DFT-PBEsol predicts that InAl3P3As in Amm2, no. 38 (under an applied pressure of 0.5 GPa) has a calculated minimum vertical band gap of 1.021 eV.